First-principles data

Crystal  Symmetry  Case  Functional  Remark  Result
Sr2HfO4  #142  V_O, site 16d at 0 0.25 0.29  r²SCAN with HSE06 band edges  further charges may be stable; The perfect crystal gains by a distortion that a defect or a carrier set off in another calculation, so it is probably unstable at 0 K, and these numbers are for the undistorted form  number of unpaired electrons (q = +2) 0.00; number of unpaired electrons (q = +1) 1; number of unpaired electrons (q = 0) 0.00
BaAl2Sb2O7  R32  F on O's site, site 3b at 0 0 0.5  r²SCAN with HSE06 band edges  -  number of unpaired electrons (q = +1) 0.00; number of unpaired electrons (q = 0) 1; number of unpaired electrons (q = -1) 0.00
cubic pyrochlore yttrium pyrogermanate  -  Sb_Ge  r²SCAN with HSE06 band edges  -  number of unpaired electrons (q = +1) 0.00; number of unpaired electrons (q = 0) 1; number of unpaired electrons (q = -1) 0.00
epsilon-molybdenum trioxide  -  W_Mo  r²SCAN+rVV10 with HSE06 band edges  -  number of unpaired electrons (q = +3) 1; number of unpaired electrons (q = +2) 0.00; number of unpaired electrons (q = 0) 0.00